First-principles data

rev-vdW-DF2 predicts that the surface step MoF₅* + Si* → MoF₄* + SiF* on the (110) face of molybdenum (remark: this method puts whole depositions too far uphill) has a reaction energy relative to isolated adsorbed species, without coadsorbate interactions of -0.85 eV. r2SCAN+rVV10//rev-vdW-DF2 predicts that the reaction CH2C(C)CH* → CH2CC* + CH* on Al-terminated RuAl(100) precovered with 1.9 tmm per nm² (1.07 nm² cell, tmm: trimethylenemethane) (remark: not checked against measurements) has a reaction energy relative to isolated adsorbed species, without coadsorbate interactions of 0.08 eV. rev-vdW-DF2//r2SCAN+rVV10 gives the reaction O-H* + HfCp(NMe2)3 → O-Hf(C5H5)(NMe2)2* + HNMe2 (HfCp(NMe2)3 = (cyclopentadienyl)tris(dimethylamido)hafnium) at a full inhibitor layer of butanethiol (bound by BuSH + OH* → C4H9S* + H2O; 3.3 per nm²), less one molecule per cell, on amorphous HfO2 with 6.7 OH per nm² (1.19 nm² cell) (remark: not checked against measurements; one patch of a glass that a learned potential made) an adsorbed-product state energy with respect to the isolated reactants of -0.92 eV. optB88-vdW//rev-vdW-DF2 gives Si₃H₈* → SiH₃SiH₂SiH₂* + H* on the Si-terminated Mo₃Si(110) surface (remark: not checked against measurements; an adsorbate has partly split) a reaction energy relative to isolated adsorbed species, without coadsorbate interactions of 0.04 eV. ωB97M-V//r2SCAN+rVV10 predicts that the reaction NH2* + BuNH2 → C4H10N* + NH3 (BuNH2 = butylamine) on amorphous Si₃N₄ with surface densities of 4.3 NH₂ and 4.3 NH per nm² (1.16 nm² cell) (remark: not checked against measurements; its edge-sharing tetrahedra may be unusually reactive; one patch of a glass that a learned potential made; the slab has a lower form) has an adsorbed-product state energy with respect to the isolated reactants of -0.75 eV, a ΔE_rxn (separated reactants → separated products) of -0.27 eV and a desorption energy of the gaseous by-product of 0.47 eV. r2SCAN+rVV10//rev-vdW-DF2 predicts that the reaction Rh(hfac)* + O* → Rh(CF3C(O)CC(CF3)O)* + OH* on Rh(211) (hfac: hexafluoroacetylacetonate) (remark: this method puts whole depositions too far uphill; the slab's lower magnetic state isn't used) has a reaction energy relative to isolated adsorbed species, without coadsorbate interactions of -0.05 eV. r2SCAN on r2SCAN+rVV10 geometries predicts that the reaction Si-O + H2O → Si-OH + H-O of one molecule with one Si-O bond in amorphous SiO_x network with stoichiometry x = 1.5 (represented by Si₄₄O₆₆) (at one 1.6 Å bond picked as typical, with the attacked Si bonded to 4 O, and the leaving O to 2 Si at an angle of 156° to the bond) (remark: the same calculation in r2SCAN+rVV10 missed its lab check on reaction energies; the glass is a bond-switching model; the attacked bond doesn't fully break) has a ΔE_rxn (vs. free molecule + empty glass, negative = favourable) of 0.56 eV. rev-vdW-DF2 gives *Hf(NH)Cl₃ → *HfNCl₃ + *H on the Hf/N-terminated HfN(100) facet (remark: this method puts whole depositions too far uphill; the program warned about an electronic state) a reaction energy relative to isolated adsorbed species, without coadsorbate interactions of 0.39 eV. optB88-vdW//r2SCAN+rVV10 predicts that the reaction Ge2H6 → GeH2(GeH3)* + H* (opening one of the surface's Si-Si bonds) on H-capped silicon (100)-(2×1) surface, one H on each atom of the dimers (1.18 nm² cell) (remark: not checked against measurements) has an adsorbed-product state energy with respect to the isolated reactants of -0.65 eV. RPBE//rev-vdW-DF2 gives SiH₃(ads) → SiH₂(ads) + H(ads) on the Ir(111) surface (remark: not checked against measurements) a reaction energy relative to isolated adsorbed species, without coadsorbate interactions of -0.97 eV. optB88-vdW//r2SCAN+rVV10 predicts that the reaction MoCl5 → MoCl4* + Cl* at a full inhibitor layer of methanethiol (bound by MeSH → CH3S* + ½ H2; 6.2 per nm²), less one molecule per cell, on bare (100) face of TiN (1.78 nm² cell) (remark: not checked against measurements; other bonds change too) has an adsorbed-product state energy with respect to the isolated reactants of -2.13 eV. RPBE//r2SCAN+rVV10 predicts that the etch step HF(g) → F (on 1 Ti) + H (on 1 O) (HF splitting its H-F bond, starting over Ti and O) on clean rutile TiO₂(110) surface (1.15 nm² cell) (remark: not checked against measurements; sensitive to the slab's thickness) has an energy of reaction, separated reactants to product of -1.01 eV.